At the r²SCAN+rVV10 level, a C atom (in C2H6In; bonded to 3 H and In; one of 2 alike) of the adsorbed product of the step InMe3 → InMe2* + Me* on Ru(0001) with one hcp-bound O atom per four top-layer Ru atoms (2×2 periodicity) (θ = 0.99 nm⁻²) (remark: the product may have lower forms) shows an interatomic distance between bonded C and H atoms of 1.09 Å, an interatomic distance between bonded C and In atoms of 2.13 Å and a z coordinate relative to the highest non-hydrogen atom of the slab without adsorbate of 2.7 Å. At the RPBE level, Al-site Cu at the commensurate RuAl(110)/TiN(111) heterointerface, N-terminated on the TiN side (1 solute per 1.64 nm², 13:21 surface unit cell match, twist angle 11.3°, TiN strain 1.7% and -1.2%) (remark: the same calculation in r2SCAN missed its lab check; an idealized interface, with no sites tried inside the TiN) shows a Rice-Wang change in work of separation per solute atom, solute on the RuAl fracture surface (negative if embrittling) of -0.09 eV. According to DFT-PBEsol, Na/Ta co-doped CaTiO$_3$ perovskite (1 Na replacing Ca and 1 Ta replacing Ti per 8 f.u.) (single stress-free SQS, space group P1, pseudocubic axes a ≤ b ≤ c, single-domain response at 0 K and constant strain) (remark: the same calculation in r2SCAN+rVV10 missed its lab check; the perovskite cell's tilts and polarity may come from its cation order; seems to include a switch that may be irreversible; the cell is polar, so this may be a frozen ferroelectric's response; r2SCAN+rVV10 overestimates undoped CaTiO3's permittivity) has a dielectric constant along b between fields of ±1 MV/cm of 165, a change in b-axis polarization from 0 to 1 MV/cm, for the stiffer sign of the field of 11.49 μC/cm2, a b-axis energy storage density (ESD) at 1 MV/cm in the stiffer sense of 4.36 J/cm³, a b-axis polarization induced by a 1 MV/cm field of the softer polarity of 17.50 μC/cm2 and an energy storage density at 1 MV/cm along b, in the softer direction of 4.58 J/cm³. At the HSE06 ΔSCF on r²SCAN+rVV10 geometries level, an N atom (in C7H12NOZr; bonded to 2 C and Zr) of the adsorbed product of the step O-Zr(C5H5)(NMe2)2* + H2O → O-Zr(C5H5)(NMe2)(OH)* + HNMe2 (earlier: ZrCp(NMe2)3 binds at O-H and loses NMe2 as HNMe2) on amorphous Ta2O5 with 4.7 OH per nm² (coverage 0.79 per nm²) (remark: its lab check passed, but had no case like this; one small patch, and a learned potential made the glass; the surface is metastable, as it has a lower form; the product may have lower forms) shows a N 1s BE (vs. E$_{vac}$ of the adsorbate-free surface, one-point calibration to experiment) of 402.64 eV. At the DFT-r2SCAN level, P on C's site next to a vacancy of C in 4H-SiC [P63mc] (on the hexagonal site of C and the quasi-cubic site of C, net spin 1 μB at charge +2 and 0 μB at charge +1, in a metastable form at charge +2) (remark: this method missed its lab check) shows a trap level E$_t$ − E$_v$ (+/2+) of 0.67 eV and a trap depth E$_c$ − E$_t$ (+/2+) of 1.93 eV. According to DFT-r2SCAN, a defect pair of a C atom occupying an As lattice site and H in an interstitial position in cubic boron arsenide (charge 0, C3v symmetry, local vibrational mode: the highest of 9, mainly a stretch of C-H) (remark: rough, as the stretch pulls hard on its neighbours) has a H→D isotope shift of the defect's harmonic vibrational frequency of -523.9 cm^-1 and a H/D wavenumber ratio in the harmonic approximation on deuteration of the defect of 1.396. According to r²SCAN+rVV10 with HSE06 band edges, a Br atom occupying a Te lattice site in Bi1 Sb1 Te3 [P2/m] (ordered-alloy host, Wyckoff position 1e, coordinated by 2 Sb and 4 Bi (mean bond length 3.23 Å), growth limit most favourable to the defect, Δμ(Br) = -1.08 eV, Δμ(Te) = -0.22 eV vs. the elemental phases) (remark: an unsure finite-size correction; not checked against measurements) has a defect formation energy ΔH$_D$,q (q = +1, E$_F$ = E$_V$) of 0.01 eV and a defect formation energy E^f for a mid-gap Fermi level of 0.31 eV. According to ωB97M-V/C-PCM//B3LYP-D4, the reaction of SiH(SiH$_3$)F-SiH$_3$ with H$_2$O$_2$/HCl in water (Si-Si bond oxidation, silicon cluster model) (3 more explicit waters, c(etchant) = 1 mol/L, etchant preassembled, oxidation in multiple steps) (remark: this method missed its lab check) has a ΔG‡(25 °C, largest rise from reactants or any earlier minimum) of 108.7 kJ mol⁻¹ and a log10(k$_{Eyring}$/s⁻¹) per bond at 25 °C with 1 mol/L pre-associated etchant of -6.2. According to harmonic transition-state theory on optB88-vdW//rev-vdW-DF2, the reaction Ti(N(CH3)2)3(Cp)* → Ti(CH3NCH2)(N(CH3)2)2(Cp)* + H* on Si-terminated C54-TiSi2(111) precovered with 13.2 H per nm² (1.82 nm² cell) (remark: the same calculation in rev-vdW-DF2 missed its lab check on clean surfaces' barriers; the surface itself rearranges; the layer rearranges into a lower form than its reference; the layer has a lower arrangement that the search missed; counts from the reactant's rearranged layer; the top may be too high, as its layer is in a higher form than the reactant's; the search may have missed a lower arrangement of the layer; may include a further rebuilding of the surface; no saddle, and the path may rise further; may be too fast, as any rise to the separated fragments isn't counted) has a decadic logarithm of the forward rate coefficient in s⁻¹ at 200 °C of 0.4, a decadic logarithm of the forward rate coefficient in s⁻¹ at 300 °C of 2.3 and a decadic logarithm of the forward rate coefficient in s⁻¹ at 400 °C of 3.7. According to r²SCAN+rVV10, polar orthorhombic (Pca21) HfO2 with Mg on 6.25% of the cation sites and compensating vacancies on 3.12% of the O sites ((111) film at -2% biaxial strain, one quasi-random Hf30Mg2O62 cell) (remark: not checked against measurements) has an a lattice parameter of 5.172 Å, a lattice constant b of 4.994 Å and a unit-cell dimension along the c axis of 5.019 Å. At the DFT-r2SCAN level, an added Rh atom in a-Na$_2$Si$_2$O$_5$ (in charge state +2, E$_F$ = (E$_{VBM}$ + E$_{CBM}$)/2, averaged over the most favourable site per cell) (remark: not checked against measurements; a learned potential made the glass) shows a solution energy with respect to elemental bulk Rh of 2.72 eV and a solution energy with a gas-phase Rh atom as reference of -2.68 eV. According to LAK ΔSCF on r²SCAN geometries, an O atom (neighbours Ga at 1.78 Å (which has 4 O), Ga at 1.86 Å (5 O); 2.41 Å from the defect) at an O vacancy (charge +2; the missing O was bonded to 3 Ga; nearest metals Ga at 1.9 Å, Ga at 2.2 Å, Ga at 2.8 Å, Ga at 3.0 Å and Ga at 3.3 Å) in amorphous In-Ga oxide (In:Ga = 1:5) (remark: not checked against measurements; a learned potential made the glass; includes a lasting rearrangement of the glass; without the cell's charged background, about 0.2 eV higher per unit of positive charge) has an O 1s XPS binding energy shift vs. the mean over O atoms in the defect-free film of -1.08 eV. According to LAK on r²SCAN geometries, a Zn atom (bonded to 4 O; 3.38 Å from the defect) at an O vacancy holding two H (charge +2; as one H on metal and a hydroxyl; the missing O was bonded to 4 Zn; nearest metals Zn at 1.9 Å, Zn at 1.9 Å, Zn at 2.1 Å, Zn at 3.2 Å and Zn at 3.4 Å) in amorphous indium zinc oxide with an atomic In:Zn ratio of 1:3 (remark: such values missed their lab check; a learned potential made the glass) has a ⁶⁷Zn quadrupole coupling C_Q (eQV_zz/h) of -15.1 MHz. According to r²SCAN on HSE06 geometries, a defect pair of a Li atom occupying a Ga lattice site and Li in an interstitial position in monoclinic gallium oxide (charge 0, spin 1/2, on the Ga site with 4 O at a mean 1.84 Å, about C1 symmetry, nucleus: Li with 3 O at 1.79 to 1.95 Å, 1 Li at 2.24 Å and 1 Ga at 2.49 Å, part of the defect, 3.14 Å from the atom with the most spin) (remark: a lower, rearranged state exists) has a ⁷Li isotropic hyperfine coupling constant of -0.04 MHz, a lithium-7 axial hyperfine parameter (A∥ − a$_{iso}$)/2 of 0.69 MHz and a spin density integrated over the atom's Voronoi cell of 0.000 electrons. At the DFT-HSE06 level, a Be atom occupying a Si lattice site in low quartz (silica) (charge -1, spin 1/2, about C1 symmetry, nucleus: O with 2 Si at 1.61 to 1.62 Å, 2.66 Å from the atom with the most spin) shows a smallest-magnitude principal value of the ¹⁷O hyperfine tensor of -5.63 MHz, a ¹⁷O principal hyperfine coupling constant (middle by magnitude) of -5.85 MHz, a ¹⁷O A-tensor eigenvalue of largest magnitude of -11.8 MHz and a core-polarization contribution to the ¹⁷O isotropic hyperfine coupling constant of 1.38 MHz. At the r²SCAN+rVV10 level, the reaction Si-C + H2S → Si-SH + H-C of one molecule with one Si-C bond in a-SiOCN (11 at.% H, Si$_{40}$O$_{40}$N$_{18}$C$_{10}$H$_{14}$ supercell) (at one 1.88 Å bond picked as typical, with the attacked Si bonded to 2 O, 1 N and 1 C, and the leaving C to 2 H and 2 Si at angles of 106°, 106° and 129° to the bond, in the product) (remark: the glass is a bond-switching model) shows a leaving-group distance d(Si–C_lg) at the attacked Si of 2.81 Å, a Si–S distance (attacked atom to the molecule's S) of 2.20 Å, a distance between the attacking molecule's sulfur and the transferring hydrogen of 2.74 Å and a C(leaving)–H(transferred) distance of 1.09 Å. According to DFT-r2SCAN, a free-standing [100] nanowire (d = 0.74 nm) of tantalum nitride (TaN) [Fm-3m] (longitudinal transport at 300 K, one 18-atom Ta$_9$N$_9$ unit per period) (remark: not checked against measurements) has a ballistic conductance G with a rigid -0.2 eV shift of the Fermi level of 6.00 G₀, a ballistic conductance G with a rigid -0.1 eV shift of the Fermi level of 6.00 G₀, a ballistic conductance G with a rigid +0.1 eV shift of the Fermi level of 5.97 G₀ and a ballistic conductance G with a rigid +0.2 eV shift of the Fermi level of 5.43 G₀. According to DFT-r2SCAN, an O vacancy near the interface of orthorhombic Hf0.5Zr0.5O2(100) on amorphous Al2O3 (5.9 Å into the orthorhombic Hf0.5Zr0.5O2 from interface 1, total charge 0, reaction: among the atoms of the O vacancy + H2, a step that breaks Zr-H and Hf-H and forms Hf-H) (remark: one path at one site in one model; not checked against measurements) has a final-state energy on the reaction path, measured from the unreacted neutral site and isolated H$_2$ of -1.19 eV. According to PBEsol + harmonic transition-state theory on rescaled r²SCAN geometries and vibrations, interstitial C (C$_{\mathrm{i}}$) diffusion in pentatitanium trisilicide (Ti$_5$Si$_3$) [P6$_3$/mcm] (direction of minimum diffusivity, lying in the (001) plane) (remark: not checked against measurements; a lower path may have been missed) has a log10 of the diffusion coefficient in m²/s at 100 °C of -57.4, a log10 of the diffusion coefficient in m²/s at 400 °C of -34.3, a log10 of the diffusion coefficient in m²/s at 800 °C of -23.6, an activation energy for diffusion from the Arrhenius slope at 400 °C of 3.84 eV and a log₁₀ of the diffusivity prefactor in m²/s at 400 °C of -5.6. At the DFT-HSE06 level, extra O atom at an interstitial site near the amorphous HfO$_2$/amorphous InGaZn$_4$O$_7$ interface (d = 4.0 Å from interface 2 into a-InGaZn$_4$O$_7$, bonding: 1 O (q = +2), 4 Zn (q = -2), E$_F$ = VBM of a-InGaZn$_4$O$_7$, reference: molecular O$_2$) (remark: one site in one model; not checked against measurements) shows a formation energy of the 0 charge state of 1.08 eV, a formation energy of the -1 charge state of 3.22 eV and a formation energy of the -2 charge state of 4.68 eV. According to ωB97M-V//ωB97X-D3(BJ), gaseous PdMe2(PMe3) (name: dimethyl(trimethylphosphine)palladium) has a proportion of C 2p character in the extra electron's orbital in the optimised anion structure of 34 %, a proportion of Pd 4d character in the extra electron's orbital in the optimised anion structure of 26 %, a proportion of Pd 5s character in the extra electron's orbital in the optimised anion structure of 12 %, a proportion of P 3p character in the extra electron's orbital in the optimised anion structure of 7 %, a proportion of C 2s character in the extra electron's orbital in the optimised anion structure of 7 % and a fraction of the excess-electron orbital not spanned by the occupied free-atom shells at the anion equilibrium geometry of 11 %. At the HSE06-D3(BJ)//r²SCAN+rVV10 level, the ligand transfer F* + Al(CH3)3 → CH3* + AlF(CH3)2, which hands CH3 to a top Hf atom (originally bonded to 6 F) on amorphous HfF4 (1.39 nm² cell) (remark: r2SCAN+rVV10 missed its lab check on barriers; a higher saddle may lie on the way; a lower path may exist; a more strongly bound state lies off this path; one site of one small amorphous model) shows an effective activation energy E$_a$,eff (largest uphill climb from any state to a later one, desorption included) of 1.76 eV. According to ωB97M-V/C-PCM//B3LYP-D4, the cleavage of the Zn–O bond in the Zn(OH)(H$_2$O)$_2$–OGa(OH)$_2$(H$_2$O) cluster (a model of In, Ga, Zn or Sn oxide, e.g. IGZO or ITO) by aqueous HF$_2$⁻ (extra explicit waters: 3, etchant: 1 M, path: new group binds to the metal first) (remark: this method missed its lab check; the change with temperature is unreliable; another path, with a much lower barrier, may be taken instead; rough, as its top isn't a saddle; the metal has fewer neighbors than in many solids, so may react far more easily than its film; the metal may hold too few waters; ωB97M-V's barriers on metals are below measured ones; forms with a further bridge, which can be much lower, were left out) has a common logarithm of the transition-state theory (TST) rate per bond per second in 1 molar etchant at 80 °C of 9.1. According to DFT-HSE06, V_Ga close to the coherent Al$_{0.25}$Ga$_{0.75}$N/GaN(0001) heterointerface, Al$_{0.25}$Ga$_{0.75}$N strained to GaN (GaN (000-1) N-face against Al$_{0.25}$Ga$_{0.75}$N, interface 2, 1.6 Å into GaN, site bonded to 4 N) (remark: one site in one model; the defect moves or rebonds away from this site) has a total spin moment in charge state +4 of 1 μB, a nearest N–N spacing across the vacancy for q = +4 of 1.26 Å and a largest atomic Hirshfeld spin population, on N, charge state +4 of 0.75 μB.